Calculated properties

| compound | space group | system | theory | remark | result |
|---|---|---|---|---|---|
| monoclinic FrAu2CuSe2 | C2/m | -1% uniaxial strain along [010] | optB88-vdW | - | calculated Eg (direct) 1.549 eV |
| Au2CdSiTe4 | I-42m | - | DFT (PBEsol) | - | compression modulus 55 GPa |
| trigonal CaSr5As4 | P-3m1 | - | HSE06 hybrid DFT | doubtful: it includes the strain energy of another functional's geometry | heat of formation -1.22 eV atom⁻¹ |
| orthorhombic Mg3HgSe4 | Cmmm | - | DFT-LDA | - | calculated energy gap 0.00 eV |
| monoclinic NaO2Cl | C2/c | -0.5% uniaxial strain along [001] | DD-RSH-CAM | - | calculated Eg (direct) 7.265 eV |
| monoclinic SrCaBi4O8 | Cm | +1.2% biaxial strain in the (100) plane | rVV10 | - | calculated energy gap 2.25 eV |
| trigonal Zr2SSe2Te | P3m1 | - | rVV10 | - | cell volume per atom 26.9 Å^3/atom |
| tetragonal SrHfPdAs2 | I-4m2 | - | HSE06 hybrid DFT | - | calculated Eg (direct) 0.541 eV |
| orthorhombic MgGaAl | Imma | - | r²SCAN+SOC | - | heat of formation -0.04 eV atom⁻¹ |
| TiNb | Fd-3m | - | DFT (PBEsol) | without LO-TO splitting | highest phonon wavenumber at q = 0 (without LO–TO splitting) 229 cm-1 |
| monoclinic Cd4SnGeO8 | C2/m | - | DFT (PBEsol) | - | compression modulus 133 GPa |
| tetragonal Mg2SiGeAs4 | I-4 | - | MACE-MPA-0 (machine-learned potential) | - | cell volume per atom 24.8 Å^3/atom |
| monoclinic Ge6Se2Te3S | C2 | on the lattice of Sn6Se2Te3S | DFT (PBEsol) | without LO-TO splitting | highest phonon wavenumber at q = 0 (without LO–TO splitting) 250 cm-1 |
| LaSbO4 | C2/c | - | DD-r²SCANH | - | calculated Eg (direct) 5.157 eV |
| rhombohedral Sn5S2Se2Te | R3m | -1.2% biaxial strain in the (10-10) plane | DFT (PBEsol) | - | E_strained − E_unstrained 1.994 meV/atom; average in-plane stress (tensile positive) -1.000 GPa |
| ScNi5 | F-43m | - | r²SCAN-L | - | heat of formation -0.24 eV atom⁻¹ |